DFT results

NiIr2 [P-3m1] by r2SCAN+SOC → Ir orbital magnetic moment (spin quantization axis along c) 0.010 μB, orbital contribution to the Ni magnetic moment with spins oriented along the a axis 0.020 μB, orbital contribution to the Ir magnetic moment with spins oriented along the a axis 0.016 μB